Calculated properties

Q: What does r2SCAN+rVV10 give for the reaction [C4H9O3P]H* + HfCp(NMe2)3 → [C4H9O3P]Hf(C5H5)(NMe2)2* + HNMe2 (HfCp(NMe2)3 = (cyclopentadienyl)tris(dimethylamido)hafnium) at a full inhibitor layer of butylphosphonic acid (bound by BuPO3H2 + OH* → PC4H10O3* + H2O; 3.4 per nm²) on amorphous SiO2 with 4.1 OH per 100 Å² of surface (1.45 nm² cell) (remark: not checked against measurements; one patch of a glass that a learned potential made; the slab has a lower form)?
A: The ΔE, separated reactants → adsorbed products is -2.02 eV and the reaction energy from the separated reactants to the separated products is -1.52 eV.

Q: What does RPBE//rev-vdW-DF2 give for the reaction Ir(C2H4)2(Cp)* + H* → Ir(C2H4)2* + CpH* on Ir(111) (remark: this method puts whole depositions too far uphill)?
A: The ΔE of reaction with adsorbates at infinite separation is -1.52 eV.

Task: estimate the rev-vdW-DF2 result for the reaction cyclo[C(CHCH3)CHCHCHCHCH]* → cyclo[C(CHCH2)CHCHCHCHCH]* + H* on Mo(110) (remark: not checked against measurements).
Answer: ΔE of reaction with adsorbates at infinite separation -0.69 eV

Task: estimate the optB88-vdW//rev-vdW-DF2 result for the elementary step CH3NH2* + * → CH3* + NH2* on Si-terminated Mo3Si(110) (remark: not checked against measurements).
Answer: ΔE of reaction with adsorbates at infinite separation -0.46 eV

Q: What does rev-vdW-DF2//r2SCAN+rVV10 give for the reaction O-[C4H12NSi]* + Mo(NMe2)4 → O-Mo(NMe2)3* + [C4H12NSi]NMe2 (Mo(NMe2)4 = tetrakis(dimethylamido)molybdenum) at a full inhibitor layer of bis(dimethylamino)dimethylsilane (bound by SiMe2(NMe2)2 + H* → SiC4H12N* + C2H7N; 1.8 per nm²), less one molecule per cell, on amorphous Al2O3 with 7.2 OH per 100 Å² of surface (1.11 nm² cell) (remark: not checked against measurements; one patch of a glass that a learned potential made; the slab has a lower form)?
A: The ΔE, separated reactants → adsorbed products is 0.95 eV and the reaction energy from the separated reactants to the separated products is 0.61 eV.

Task: estimate the r2SCAN+rVV10 result for the reaction O-H* + HfCp2Me2 → O-Hf(C5H5)2Me* + CH4 (HfCp2Me2 = bis(cyclopentadienyl)dimethylhafnium) on amorphous HfO2 with 6.7 OH per nm² (1.19 nm² cell) (remark: not checked against measurements; one patch of a glass that a learned potential made).
Answer: ΔE, separated reactants → adsorbed products -2.68 eV, reaction energy from the separated reactants to the separated products -2.37 eV and E_des of the gaseous product 0.30 eV

Q: What does PBE0-D3(BJ) on r2SCAN+rVV10 geometries give for the reaction Si-O + HF → Si-F + H-O of one molecule with one Si-O bond in Si32P4O74 model of phosphosilicate glass with one phosphorus atom per eight silicon atoms (at one 1.61 Å bond picked as typical, with the attacked Si bonded to 4 O, and the leaving O to 2 Si at an angle of 162° to the bond) (remark: the same calculation in r2SCAN+rVV10 missed its lab check on reaction energies; the glass is a bond-switching model)?
A: The net reaction energy E_rxn (reference: molecule in vacuum and empty glass matrix, negative values favorable) is -0.06 eV.

Task: estimate the rev-vdW-DF2 result for the SiICH2CHCH2* → CH2CHCH2* + SiI* reaction on silicon-terminated MnP-type RhSi(011) (axes b < a < c) (remark: not checked against measurements).
Answer: ΔE of reaction with adsorbates at infinite separation 0.30 eV

Q: What does r2SCAN+rVV10//rev-vdW-DF2 give for the reaction HF* → F* + H* on Si-terminated tetragonal WSi2(112) (remark: not checked against measurements)?
A: The ΔE of reaction with adsorbates at infinite separation is -2.32 eV.

Task: estimate the r2SCAN+rVV10//rev-vdW-DF2 result for CH3CCH2* → CH2CCH2* + H* on the Al-terminated RuAl(100) surface (remark: not checked against measurements).
Answer: ΔE of reaction with adsorbates at infinite separation 0.31 eV

Task: estimate the HSE06-D3(BJ)//r2SCAN+rVV10 result for the reaction AlMe2(OiPr) → AlMe(OiPr)* + Me* (AlMe2(OiPr) = isopropoxodimethylaluminium) on Cu2O(100) with 5.6 bridging OH per nm² (a model of copper's native oxide) (1.43 nm² cell) (remark: not checked against measurements).
Answer: reaction energy to the adsorbed products relative to the separated reactants (annealed surface) -1.46 eV

Q: What does optB88-vdW//rev-vdW-DF2 give for SiCl3OCH(CH2N(CH3)2)(CH3)(a) fragmentation to SiCl2OCH(CH2N(CH3)2)(CH3)(a) + Cl(a) on (111)-oriented NiSi2 with a terminating layer of Si (remark: not checked against measurements)?
A: The ΔE of reaction with adsorbates at infinite separation is -0.91 eV.

Q: What does optB88-vdW//rev-vdW-DF2 give for CFO* dissociation to CF* + O* at the (110) surface of tungsten (remark: not checked against measurements)?
A: The ΔE of reaction with adsorbates at infinite separation is -1.74 eV.

Q: What does optB88-vdW//rev-vdW-DF2 give for the reaction Ru(Me-amd)2* → Ru(Me-amd)* + Me-amd* on Ru/Si-terminated CsCl-type RuSi(110) (Me-amd: N,N'-dimethylacetamidinate) (remark: this method puts whole depositions too far uphill)?
A: The ΔE of reaction with adsorbates at infinite separation is 0.71 eV.

Q: What does rev-vdW-DF2 give for the reaction of adsorbed Cp with adsorbed atomic O to form adsorbed cyclo[CCHCHCHCH] and adsorbed OH on Rh(211) (remark: not checked against measurements)?
A: The ΔE of reaction with adsorbates at infinite separation is 0.01 eV.

Q: What does rev-vdW-DF2 give for the surface dissociation step CHCHCCCH* + * → CHCHCCC* + H* on Ni/Si-terminated NiSi(111) (remark: not checked against measurements)?
A: The ΔE of reaction with adsorbates at infinite separation is 0.51 eV.